formula & system & functional & remark & log₁₀ of the rate coefficient in cm³ molecule⁻¹ s⁻¹ at 100 °C in the high-pressure limit & log₁₀ of the rate coefficient in cm³ molecule⁻¹ s⁻¹ at 200 °C in the high-pressure limit & log₁₀ of the rate coefficient in cm³ molecule⁻¹ s⁻¹ at 300 °C in the high-pressure limit & log₁₀ of the rate coefficient in cm³ molecule⁻¹ s⁻¹ at 400 °C in the high-pressure limit \\
\hline
gas-phase silylation Ir(EtCp)(CO)2 + SiH4 → Ir(SiH3)(CO)2 + EtCpH & EtCpH: 1-ethylcyclopentadiene & transition-state theory with Eckart tunneling on PW6B95-D3(BJ)//ωB97X-D3(BJ) & not checked against measurements & -32.4 & -28.5 & -25.8 & -24.0 \\